[PBEsol] C3 Si4 Sn1 [No. 160]: B0 = 143 GPa
[TM] Ga3 N5 Sr3 [No. 2]: theoretical largest gap near EF = 1.444 eV, theoretical E_LUMO − E_HOMO = 1.444 eV
[HSE06] Pb5 S6 Sn1 [No. 12], neutral Sn self-interstitial (Sn_i), 36-atom simulation cell: theoretical largest gap near EF = 0.446 eV, theoretical E_LUMO − E_HOMO = 0.446 eV
[SevenNet-l3i5 (machine-learned potential)] Sc3In3Sb2Te4 [P-1] (remark: doubtful: the cell and its end members may not have kept one structure): ΔH_mix relative to Sc3SbTe2 (C2/c) and In3SbTe2 (C2/c) = -7.319 meV per atom
[PBEsol] ordered Sr0.5Ca0.5Ga(010) surface [No. 38], 8.2 Å thick film: workfunction = 2.80 eV
[HSE06] Fe2 Mn1 Ni2 Pd1, (110) surface slab, about 7 Å thick, orientation given in the ordered crystal's axes, with platinum in place of the outermost manganese: magnetization M = 1.77 μB per atom
[MS1] Pd2 Sc2 Sn1(100) surface [No. 127], 11.2 Å thick film (remark: doubtful: it includes the strain energy of another functional's geometry): specific surface energy = 1.48 J/m^2
[PBEsol] Ca1 Ga1 Ir1 Ti1 [No. 216]: Voigt–Reuss–Hill shear modulus = 51.65 GPa, Hill Young's modulus EH = 137.3 GPa, elastic stiffness constant C11 = 188.2 GPa, elastic stiffness constant C12 = 107.5 GPa, elastic stiffness constant C44 = 60.92 GPa, Hill-averaged Poisson ratio = 0.330